Calculated properties

HSE06 hybrid DFT predicts that a Si vacancy near the relaxed Si<sub>0.5</sub>Ge<sub>0.5</sub>(001)/SiO<sub>2</sub> interface (1.8 Å into the Si0.5Ge0.5 from interface 2, at a site bonded to 1 Ge + 1 O + 2 Si) (remark: one site in one model; the defect moves or rebonds away from this site; this method missed its lab check) has an isotropic Ge-73 hyperfine coupling of the atom with the most spin (charge state +1) of -140.1 MHz.